Computed values

formula	symmetry	system	method	remark	result
orthorhombic Ta-W-Nb compound TaW₃Nb	#42	-	r2SCAN meta-GGA	-	lattice parameter a 3.206 Å; cell parameter along the b axis 4.558 Å; unit cell dimension c 22.70 Å; crystallographic density D_x 16.53 g/cm³; mean distance to the closest neighbouring atom 2.754 Å; average distance between Nb and its 8 nearest neighbours 2.794 Å
monoclinic Ag-Cu compound Ag₉Cu	#10	-	r2SCAN meta-GGA	-	E_form 0.0 eV/atom
Ga5Al3Te3Se5	P3m1	Si substituting for Ga (site 4 of 5), 1 in 15	HSE06+D3(BJ)	doubtful	calculated width of the largest electronic gap close to E_F 0.770 eV
tetragonal Mo-Pt-Ni compound MoPtNi₂ (100)	#139	slab thickness = 7.5 Å	DFT-LDA	doubtful: it includes the strain energy of another functional's geometry	specific surface energy 3.1 J/m²
rhombohedral Ba-Ag-Zn compound BaAgZn₂	#166	neutral point defect Zn_Ag, supercell of 32 atoms	BEEF-vdW	-	N(E) within ~0.4 eV of E_F 0.681 states/eV per atom
monoclinic W₂Mo₃Se₁₀ (tungsten molybdenum selenide)	#8	two-dimensional crystal, 1-layer	r²SCAN+D3(BJ)	-	electron effective mass m* 0.46 mₑ
monoclinic Ta-W compound TaW₅	#12	-	DFT (PBEsol)	-	θ_D^el 362.7 K
hexagonal Au-Al compound Au₇Al₃	#186	point defect Hg_Al, substitution level 1/12	HSE06 hybrid DFT	-	N(E) within ~0.4 eV of E_F 0.232 states/eV per atom
orthorhombic La₃ScO₆ (lanthanum scandium oxide)	#38	(010)-oriented surface, slab thickness = 4.7 Å	r²SCAN+D3(BJ)	doubtful: the cell's symmetry or starting geometry may have kept it from a lower structure	ionization potential (IP) 3.9 eV
orthorhombic VCl₂I	#63	-	r²SCAN+rVV10	-	E_form -1.4 eV/atom
monoclinic CdZn₃Se₂Te₂ (010)	#8	slab thickness = 8.4 Å	HISS	-	calculated minimum direct energy gap 2.982 eV
tetragonal Mg-Sc-Au compound MgSc₂Au	#123	point defect Ag_Mg, doped with 25% silver	r2SCAN meta-GGA	-	N(E) within ~0.4 eV of E_F 0.631 states/eV per atom